DFT results

DFT (r2SCAN) gives Nb2AlC MAX phase a density of states within about 0.2 eV of the Fermi level of 0.369 states/eV per atom.